DFT results

Task: estimate the DFT-PBEsol result for O4Zn2Zr [C2/m].
Answer: speed of sound (shear waves, polycrystal) 2.812 km s⁻¹ and Debye characteristic temperature from elastic data 401.0 K

Task: estimate the DFT-PBEsol result for RhSiY2 [Amm2] (remark: without LO-TO splitting).
Answer: highest-frequency Γ mode without LO–TO splitting 314 cm^-1

Q: What does DFT-PBEsol give for Ti3Au2 [I4/mmm]?
A: The second-order elastic constant C33 is 186.4 GPa, the second-order elastic constant C44 is 87.30 GPa, the polycrystalline Poisson's ratio ν (Hill average) is 0.340, the longitudinal wave speed cL in a polycrystal is 4.508 km s⁻¹, the speed of sound (shear waves, polycrystal) is 2.221 km s⁻¹ and the Debye characteristic temperature from elastic data is 291.4 K.

Q: What does DFT (r2SCAN) give for AgCuIn2Se2Te2 [P1] (+0.75% shear strain between [010] and [100]) (remark: without LO-TO splitting)?
A: The highest-frequency Γ mode without LO–TO splitting is 199 cm^-1.